DFT results

TaSi (P6$_{3}$/mmc, no. 194); PBE; density of states within about 0.2 eV of the Fermi level 0.797 states/eV per atom
tantalum digermanide (P6$_{2}$22, no. 180), (0001) face, slab thickness = 11.2 Å; BLYP; density of states within about 0.2 eV of the Fermi level 0.718 states/eV per atom
ZrPtSi$_{2}$ (Pmn2$_{1}$, no. 31), (100) face, slab thickness = 4.1 Å; LDA; density of states within about 0.2 eV of the Fermi level 0.459 states/eV per atom
CoAuPb$_{4}$ (I422, no. 97); PBEsol; density of states within about 0.2 eV of the Fermi level 0.801 states/eV per atom
Ni$_{3}$Ga$_{4}$ (C2/m, no. 12), (001) face, slab thickness = 4.6 Å; r²SCAN+rVV10; density of states within about 0.2 eV of the Fermi level 0.545 states/eV per atom
MoTiC$_{2}$ (P$\bar{6}$m2, no. 187), (11$\bar{2}$0) face, slab thickness = 5.4 Å; PBEsol (remark: doubtful: the cells may differ in a second way, such as a distortion that only some of them made, so their differences needn't come from the stated change); density of states within about 0.2 eV of the Fermi level 0.506 states/eV per atom
AgZn$_{2}$ (P6$_{3}$/mmc, no. 194), (10$\bar{1}$0) face, slab thickness = 13.1 Å; r2SCAN (remark: doubtful); density of states within about 0.2 eV of the Fermi level 0.321 states/eV per atom
ordered W$_{0.5}$Mo$_{1.5}$N (Imm2, no. 44), (100) face, slab thickness = 6.3 Å; PBE; density of states within about 0.2 eV of the Fermi level 0.653 states/eV per atom
Ti$_{3}$Ta$_{2}$NbC$_{6}$ (C2/m, no. 12), (100) face, slab thickness = 9.3 Å; PBE; density of states within about 0.2 eV of the Fermi level 0.438 states/eV per atom
CoNiGe2 (Pmc21), (010) surface, 11.7 Å film; PBEsol; density of states within about 0.2 eV of the Fermi level 0.371 states/eV per atom
Ta$_{3}$Ge$_{2}$Si$_{4}$ (C2, no. 5); r²SCAN+rVV10; density of states within about 0.2 eV of the Fermi level 0.352 states/eV per atom
columbium; WC; density of states within about 0.2 eV of the Fermi level 1.492 states/eV per atom; mean Fermi velocity 5.707 10⁵ m/s
orthorhombic tungsten diphosphide, (010) face, slab thickness = 5.6 Å; PBEsol; density of states within about 0.2 eV of the Fermi level 0.799 states/eV per atom
Ga$_{3}$NAs$_{2}$ (P3m1, no. 156); PBEsol; density of states within about 0.2 eV of the Fermi level 0.097 states/eV per atom
rhenium ditelluride (Pa$\bar{3}$, no. 205), (001) face, slab thickness = 13.1 Å; PBE; density of states within about 0.2 eV of the Fermi level 0.568 states/eV per atom
niobium(II) sulfide (P$\bar{6}$m2, no. 187), (11$\bar{2}$0) face, slab thickness = 4.9 Å; r2SCAN; density of states within about 0.2 eV of the Fermi level 0.178 states/eV per atom